| Compound | System | Theory | Remark | IR intensity per cell from the dynamic dipole normal to the surface [km/mol] |
|---|---|---|---|---|
| (101)-oriented alpha-cristobalite SiO2 with 4.9 Q3 Si-OH surface sites per nm² | band of the rock of CH3 bonded to N (the 2nd highest in wavenumber of 3 such; 2 modes per cell) at the reacting site after the step O-Mo(NMe2)3* → O-MoH(NMe2)2* + MeN=CH2 (earlier: Mo(NMe2)4 binds at O-H and loses NMe2 as HNMe2), simulation cell of 1.6 nm² | rev-vdW-DF2 | not checked against measurements; the product may have lower forms | 2.5 |
| amorphous InGaZnO4 surface with 6.9 OH groups per nm² | band of the torsion of OH bonded to Ga (one mode per cell) at the reacting site before the step O-GaMe2* + H2O → O-GaMe(OH)* + CH4 (earlier: GaMe3 binds at O-H and loses Me as CH4), simulation cell of 1.2 nm² | r²SCAN+rVV10 | not checked against measurements; one small patch, and a learned potential made the glass | 12 |